{"compound": "the gas-phase dissociative ionization e⁻ + TiO(OH)2 → Ti(OH)2 + O⁺ + 2 e⁻", "method": "CCSD(T)//ωB97X-D3(BJ)", "remark": "not checked against measurements; a large triples correction", "thermochemical onset at 0 K [eV]": 20.56}
{"compound": "wurtzite AlN", "space_group": "P63mc", "system": "Ti_Al-H_i, in its lowest form at each charge", "method": "DD-r²SCAN", "remark": "not checked against measurements", "minimum eigenvalue of the elastic dipole tensor P(q = -1), electron chemical potential at the VBM (positive for a defect that expands the host) [eV]": 5.7, "intermediate principal value of the force dipole tensor (elastic dipole, positive for dilation of the crystal) in the -1 charge state, E_F at the valence band top [eV]": 15.5, "highest elastic dipole principal value for the defect with charge -1, Fermi level at the top of the valence band (expansion positive) [eV]": 15.7}
{"compound": "the reaction cyclo[CH2CH2CHCHCH2CHCHCH]* → cyclo[CH2CHCHCHCH2CHCHCH]* + H* on Al-terminated θ-CuAl2(001)", "method": "rev-vdW-DF2", "d_TS(C-H), breaking bond [Å]": 1.60, "magnitude of the imaginary frequency at the transition state in the rigid-slab approximation [cm^-1]": 1027, "transition-state net Bader charge of the adsorbate [e]": -2.78, "zero-point energy correction to the forward activation energy [eV]": -0.23}
{"compound": "an isolated pair of neutral Mg and Rb atoms", "system": "lowest electronic state found, the interaction energy over the bare nuclei's repulsion", "method": "scalar-relativistic r²SCAN", "remark": "not checked against measurements", "screening function Φ(R = 3 Å)": 0.000190, "screening function Φ(R = 3.25 Å)": 4.94e-05, "screening function Φ(R = 3.5 Å)": -3.91e-05}
{"compound": "bare Cu(111) slab", "system": "inhibitor layer of tris(dimethylamino)(methyl)silane (bound by SiMe(NMe2)3 → SiC7H20N3* + ½ H2), 1.48 nm² cell", "method": "r²SCAN+rVV10", "remark": "this method missed its lab check on layers' densities and losses; the full layer is unfavourable at 200 °C and 100 Pa; this layer may not form", "reaction energy per added molecule from 1.3 to 2 per nm² [eV]": -0.09, "reaction energy per added molecule from 2 to 2.7 per nm² [eV]": 0.34}
{"compound": "TiCl4/GaN(10-10), clean surface", "system": "coverage 1.01 per nm², intact", "method": "r²SCAN+rVV10", "remark": "partly dissociated, with a bond stretched by over 18%", "shortest Cl(adsorbate)-Ga(surface) bond length [Å]": 2.29, "shortest Ti(adsorbate)-N(surface) bond length [Å]": 1.95, "largest change in Ti-Cl bond length on adsorption [Å]": 0.449}
{"compound": "Si2CN4", "space_group": "Aea2", "system": "H on N's site, on the 8b site with 1 C neighbours at a mean 1.21 Å", "method": "HSE06", "remark": "a further charge may be stable", "highest stable charge q [e]": 2}
{"compound": "Al0.25Ga0.75N(0001) with an overlayer of Al2O3", "system": "Al atom (bonded to 3 N at 1.86 Å; 2.0 Å from the defect's centre; 6.0 Å into the Al0.25Ga0.75N from the interface at the Ga face (0001) of Al0.25Ga0.75N) at an N vacancy (charge +1; 6.1 Å into the Al0.25Ga0.75N from the interface at the N face (000-1) of Al0.25Ga0.75N) in a stack", "method": "PBEsol ΔSCF on HSE06 geometries", "remark": "atoms' shifts narrowly missed their lab check; one small model of the interface; the glass has partly ordered; the frozen core made Al's shifts 12% off in test molecules", "Al 2p CLS vs. the same atom with the defect absent [eV]": 0.77, "Al 2p ΔBE, initial-state part (with defect minus without, same atom) [eV]": 1.11, "ΔE_B^final(Al 2p), screening term only, vs. the same atom without the defect [eV]": -0.34}
{"compound": "near-interface N dangling bond with mixed back bonds (two Si, one Ga) for Si3N4 on polar-oriented GaN", "system": "1.3 Å into the amorphous Si3N4 from interface 1, the Ga face, (0001), of GaN against Si3N4, total charge 0, reaction: N-H + H′2 → N-H′ + HH′", "method": "RPBE", "remark": "one path at one site in one model; an end point may not be fully relaxed; more than one step, with one saddle converged; not checked against measurements", "E_TS − E_IS [eV]": 1.24}
{"compound": "m-HfO2", "system": "Li_i center, net spin 1 μB at charge 0 and 0 μB at charge -1", "method": "HISS", "remark": "one charge is never the lowest (negative U); such values missed their lab check", "Franck–Condon shift d_FC in charge state 0, from the geometry of charge state -1 [eV]": 0.97, "Huang–Rhys factor for lattice relaxation after the charge-state change -1 → 0, evaluated in charge state 0": 31, "effective phonon energy ħΩ in charge state 0, along the 0/-1 configuration coordinate [meV]": 25, "Franck–Condon shift d_FC in charge state -1, from the geometry of charge state 0 [eV]": 0.81, "Huang–Rhys factor for lattice relaxation after the charge-state change 0 → -1, evaluated in charge state -1": 23, "effective phonon energy ħΩ in charge state -1, along the 0/-1 configuration coordinate [meV]": 27}
{"compound": "Cl on O's site in amorphous In-Ga-Zn oxide (In:Ga:Zn = 3:1:1)", "system": "at an O site originally bonded to Ga at 1.87 Å, In at 2.18 Å, In at 2.25 Å, In at 2.30 Å", "method": "HSE06", "remark": "a learned potential made the glass; not checked against measurements; one site in one model", "ΔE_rxn of O vacancy filling (½Cl2 reference, charge 0 → +1, E_F = E_C, negative when favored) [eV]": -1.16, "ΔE_rxn of O vacancy filling (½Cl2 reference, charge +2 → +1, E_F = E_C, negative when favored) [eV]": -1.33}
{"compound": "amorphous SiO2 with 4.1 OH per nm²", "system": "reaction O-H* + Ru(tmm)(CO)3 → O-Ru(CO)3(tmm·H)* (Ru(tmm)(CO)3 = tricarbonyl(trimethylenemethane)ruthenium) at a full inhibitor layer of butanoic acid (bound by nPrCOOH + OH* → C4H7O2* + H2O; 3.4 per nm²), less one molecule per cell,, 1.45 nm² cell, gas at 10 Pa", "method": "transition-state theory on r²SCAN+rVV10", "remark": "not checked against measurements; an unconfirmed saddle; one patch of a glass that a learned potential made; the product can fall back, so it assumes a further step that takes 1 s; the slab has a lower form; with estimated vibrations", "log10 of the net rate per site in s⁻¹ at 150 °C, for this reaction in the absence of competing ones": -7.2, "log10 of the net rate per site in s⁻¹ at 250 °C, for this reaction in the absence of competing ones": -8.2, "log10 of the net rate per site in s⁻¹ at 350 °C, for this reaction in the absence of competing ones": -9.2}
{"compound": "adlayer of RuCp on Ru(10-11)", "system": "1.59 nm² cell", "method": "rev-vdW-DF2", "remark": "a forced packing, past saturation", "work function at an adsorbate density of 5.0 nm⁻² [eV]": 4.18, "adsorbate Bader charge, averaged over the adlayer, at 5.0 adsorbates/nm² [e]": -0.05}
{"compound": "non-crystalline Ga-Zn oxide of metal composition Ga:Zn = 5:1", "system": "O atom (bonded to 2 Ga and 1 Zn; 2.80 Å from the defect) at an O vacancy (charge +2; the missing O was bonded to 3 Ga and 1 Zn; nearest metals Ga at 2.1 Å, Ga at 2.3 Å, Ga at 2.8 Å, Zn at 2.9 Å and Ga at 3.1 Å)", "method": "r2SCAN", "remark": "such values missed their lab check; a learned potential made the glass; includes a lasting rearrangement of the glass", "¹⁷O quadrupole coupling C_Q (eQV_zz/h) [MHz]": 5.37, "η (EFG)": 0.70}
{"compound": "S-adsorbed Ir(111) (θ = 3.9 S/nm², initially adsorbate-free surface)", "system": "removal of one surface atom as Ir(g), 0.76 nm² cell", "method": "rev-vdW-DF2//r²SCAN+rVV10", "remark": "not checked against measurements; an upper bound", "removal energy at the easiest site found, with any ligands taken from the surface [eV]": 9.40}
{"compound": "dissociation of an isolated BHFCl molecule into BFCl and H⁻ upon capture of a free electron", "method": "CCSD(T)//ωB97X-D3(BJ)", "remark": "not checked against measurements", "thermochemical onset at 0 K [eV]": 3.81}